We ran BEEF-vdW on Sr2Pd3ZnGe4 (P-4m2) and found that its density of states within about 0.2 eV of the Fermi level is 0.452 states/eV per atom.
When Co2 Cu1 Pt1 (P4mm) is calculated with LDA, the volume is 11.6 Å³ per atom.
When HfGeO4 (I-4m2) is calculated with HSE06, the elastic constant C33 is 284.1 GPa, the elastic constant C44 is 52.05 GPa, the Poisson's ratio (Hill average) is 0.350, the longitudinal speed of sound in a polycrystal is 6.332 km/s, the transverse speed of sound in a polycrystal is 3.041 km/s and the elastic Debye temperature is 441.9 K.
When As2 Ga3 P1 (P-3m1) (using the In3PAs2 cell parameters) is calculated with WC, the calculated band gap is 0.00 eV.
We ran r2SCAN on Al3 Ru5 (Cmmm) and found that its volume is 13.6 Å³ per atom.
When Sn4SO7 (R3) (on the lattice of Pb4SO7) is calculated with PBEsol, the calculated band gap is 0.00 eV.
We ran PBEsol+DMFT on CoCu3In4 (P4/mmm) and found that its largest lasting moment of a d shell in the paramagnet is 0.518 μB, its largest instantaneous moment of a d shell is 1.426 μB and its mass enhancement of the quasiparticles is 1.609.
We ran SevenNet-0 (machine-learned potential) on In1 Ni1 Sn1 (R3m) and found that its lowest optical phonon at the zone centre (negative if imaginary) is 65.61 cm⁻¹.